Simulation summary

DFT-r2SCAN predicts that an O atom (bonded to 1 In, 2 Ga and 1 Zn; 2.63 Å from the defect) at an O vacancy (charge 0; the missing O was bonded to 2 In and 1 Ga; nearest metals In at 1.4 Å, Ga at 1.7 Å, In at 2.2 Å, Ga at 3.7 Å and Ga at 3.7 Å) in amorphous InGaZnO4 (remark: such values missed their lab check; a learned potential made the glass) has a ¹⁷O C_Q of -4.15 MHz and an asymmetry parameter η of the electric field gradient tensor of 0.70.